{"formula": "Al2In2BN2As3", "sg": "Pm", "xc": "DFT (PBEsol)", "mean atomic volume [Å³ per atom]": 17.5}